| Compound | Symmetry | System | Theory | Result |
|---|---|---|---|---|
| Bi1 S3 Sc1 (10-2) | No. 11 | outermost layer S, subsurface ScS | r²SCAN+rVV10 | surface energy 0.45 J/m2 |
| MgTa2Ir3Sb3 | Cc | Te on Sb's site, site 4a at 0.27 0.42 0.75, in the growth that favours it most | r²SCAN with HSE06 band edges | formation energy with Fermi level at valence band top (charge +1) 0.44 eV; formation energy with Fermi level at valence band top (charge 0) 1.95 eV |
| Cd1 Cu4 S8 Sn2 Zn1 | No. 111 | Al$_{\mathrm{Zn}}$, optimal growth conditions for forming the defect | r²SCAN with HSE06 band edges | formation energy with Fermi level at valence band top (charge +1) -0.14 eV; formation energy with Fermi level at valence band top (charge 0) 0.98 eV |
| C2 Ca1 Mn1 O6 (0001) | No. 148 | outermost layer a half-occupied layer of Mn, subsurface CO$_3$ | r²SCAN+U | moment within spheres of topmost atoms (Mn) 4.01 μB |